First-principles data

Si(001)/SiO₂/Al₂O₃ stack, model's 4 O atoms bonded to one Al and one Si in the amorphous SiO2 on the channel's upper face in a stack / PBEsol on HSE06 geometries (remark: atoms' shifts narrowly missed their lab check; one small model of the interface) / average initial-state O 1s core-level shift relative to the mean binding energy inside the amorphous SiO₂ on the top surface of the channel: -0.78 eV / minimum initial-state O 1s BE shift vs. the mean BE inside a-SiO₂ on the channel's top face: -1.08 eV / O 1s initial-state CLS, maximum (ref. mean line inside a-SiO₂ on top channel face): -0.49 eV
CF₃⁻ formation from CF₃CHFCF₃ by gas-phase DEA with loss of neutral CF₃CHF, parent molecule: 1,1,1,2,3,3,3-heptafluoropropane / r²SCAN-D4//ωB97X-D3(BJ) (remark: not checked against measurements) / thermodynamic threshold (T = 0 K): 2.09 eV
gas-phase reaction TiMe4 + H2O → TiMe3(OH) + CH4 / CCSD(T)//PBE0-D3(BJ) (remark: not checked against measurements) / enthalpy of reaction at 298 K: -181.2 kJ/mol
gas-phase dissociative ionization e⁻ + Cp → C5H4 (SMILES [C]1C=CC=C1) + H⁺ + 2 e⁻, parent molecule: cyclopentadienyl radical / B2GP-PLYP-D3(BJ)//ωB97X-D3(BJ) (remark: not checked against measurements) / thermodynamic threshold (T = 0 K): 18.36 eV
B19 MoRh in Pmma / LAK (remark: not checked against measurements; the lattice has imaginary phonons at 295 K in one or more functionals) / ρ₀λ product along a (constant mean free path approximation): 6.80 ×10⁻¹⁶ Ω m² / b-axis ρ₀λ figure of merit in the constant-mean-free-path approximation: 5.20 ×10⁻¹⁶ Ω m² / resistivity–mean free path product for transport along c, constant-λ approximation: 7.17 ×10⁻¹⁶ Ω m² / ρλ averaged over directions at constant λ: 6.27 ×10⁻¹⁶ Ω m²
polar orthorhombic (Pca21) ZrO2 with uncompensated vacancies on 6.25% of the O sites, stress-free, Zr32O60 cell, lowest unconstrained path found for polarization reversal in 32 formula units / r²SCAN+rVV10 (remark: the saddle is unconfirmed) / cell volume per cation at the saddle point: 33.62 Å³ / calculated energy band gap (at the transition state): 1.23 eV
Cu_2 cluster on α-cristobalite SiO₂(101) with 4.9 Si-CH₃ groups per nm², unreacted with the surface / r²SCAN+rVV10 (remark: this method missed its lab check) / energy of the heaped or upright form less the flat-lying form: -0.26 eV
amorphous HfO₂ film surface with an areal OH density of 6.7/nm², reaction O-H* + HfCp2Me2 → O-Hf(C5H5)2Me* + CH4 (HfCp2Me2 = bis(cyclopentadienyl)dimethylhafnium) at a full inhibitor layer of butanethiol (bound by BuSH + OH* → C4H9S* + H2O; 3.3 per nm²), A = 1.19 nm², P = 10 Pa / transition-state theory on optB88-vdW//r²SCAN+rVV10 (remark: not checked against measurements; a spectator ligand has slipped on or left its metal; a surface atom is drawn up, over an unknown barrier; an unconfirmed saddle; one patch of a glass that a learned potential made; with estimated vibrations) / log10 of the surface reaction rate constant relative to the adsorbed state, k in s⁻¹, T = 250 °C: -9.6
aqueous conversion of [In(HO2)(H2O)5]²⁺ (octahedral, singlet, ligand bound by 1 O, protonated at O) to [In(HO2)(H2O)6]²⁺ (capped octahedral, singlet, ligand bound by 1 O, protonated at O), balanced by liquid water; ligand, in any protonation state: peroxide / r²SCAN-D4/SMD//B3LYP-D4 with no outer waters (remark: not checked against measurements) / standard-state Gibbs free energy change (25 °C): 9.6 kJ/mol
Ti at the coincidence interface of Cu(111) with β-Si3N4(0001), one solute atom per 0.50 nm², matched at 9:1 surface cells, rotated by 0°, Si3N4 strained by -0.3% and -0.3% / DFT (PBEsol) (remark: not checked against measurements; an idealized interface, with no sites tried inside the Si3N4) / segregation energy at the preferred site with respect to the substitutional position in bulk Cu (negative = exothermic): -0.69 eV
β-Si3N4(0001) with 6.0 NH2 and 6.0 NH per nm², etch step (*N)2SiF2 + Cl2(g) → (*N)SiClF2 + *NCl (Cl2 breaking the Si-N back bond; once the site has reacted with 1 HF; the site also has a dative bond to *NH2), 1.50 nm² cell / transition-state theory on r²SCAN+rVV10 (remark: this method missed its lab check on barriers; a higher saddle may lie on the way; a lower path may exist) / log10 of the reaction rate per free site (s⁻¹) from the gas at 1 Torr and 25 °C: -12.8 / log10 of the reaction rate per free site (s⁻¹) from the gas at 1 Torr and 250 °C: -6.4 / log10 of the reaction rate per free site (s⁻¹) from the gas at 1 Torr and 600 °C: -2.8 / lg(k/s⁻¹) at 25 °C, reactant already adsorbed: -11.6 / lg(k/s⁻¹) at 250 °C, reactant already adsorbed: -1.3 / lg(k/s⁻¹) at 600 °C, reactant already adsorbed: 4.2
pristine monoclinic ZrO₂(1̄11), surface O atom (bonded to 2 Zr; level with the surface's top heavy atom; one of 3 alike) / HSE06 ΔSCF on r²SCAN+rVV10 geometries (remark: its lab check passed, but had no case like this) / EB(O 1s) (E_vac = 0, calibrated to one experimental line): 534.17 eV / O 1s chemical shift referenced to the substrate's own O 1s line: -1.01 eV
wurtzite gallium nitride in P6₃mc, H at an interstitial site (Hᵢ), charge -1, C3v symmetry, atom: the defect's H, with 3 Ga as neighbours / DFT (r2SCAN) / on-site IFC along the stiffest principal axis (rest of the lattice fixed): 7.72 eV/Å² / intermediate principal value of the onsite force-constant tensor Φii (all other atoms clamped): 7.56 eV/Å² / on-site force constant along the softest direction (all other atoms fixed): 5.60 eV/Å² / decrease in harmonic zero-point energy on replacing hydrogen with deuterium: 74 meV
InGaZnO₄ (amorphous, low density, 4.75 g/cm³), O atom (bonded to 1 In, 1 Ga and 2 Zn; to 1 Ga and 2 Zn without the defect; 2.93 Å from the defect) at interstitial H (charge -1; as H on metal; nearest metals Ga at 1.5 Å, Ga at 3.6 Å, Ga at 3.6 Å and Zn at 3.9 Å) / DFT (r2SCAN) (remark: such values missed their lab check; a learned potential made the glass; usually not the lowest form at this charge; the sign means little, as η is near 1) / C_Q (e²qQ/h) of ¹⁷O: 2.80 MHz / asymmetry parameter of the nuclear quadrupole interaction: 0.94
Br-adatom-covered hexagonal MoSi₂(101̄1) (Si-terminated), supercell area of 1.07 nm² / optB88-vdW//rev-vdW-DF2 (remark: not checked against measurements) / integral formation energy per adsorbate at 0.9 nm⁻², referred to gaseous Br₂: -1.90 eV / integral formation energy per adsorbate at 2.8 nm⁻², referred to gaseous Br₂: -1.76 eV / integral formation energy per adsorbate at 3.7 nm⁻², referred to gaseous Br₂: -1.71 eV
Si–N bond-breaking reaction of Si(NH₂)₂F-NHSiH₃ (a cluster representing silicon nitride) with HF and HCl in water, 1 M pre-complexed etchant, +3 explicit H2O, associative route / r²SCAN-D4/SMD//B3LYP-D4 (remark: this method missed its lab check; probably overstates the barrier, as another protonated group would leave first; ωB97M-V's Si-N barriers are far below those from measured etch rates) / Gibbs free energy of activation ΔG‡ at 25 °C for the greatest climb from the reactants or any previously reached minimum: 29.9 kJ/mol / log10(k_Eyring/s⁻¹) per bond at 25 °C with 1 mol/L pre-associated etchant: 7.6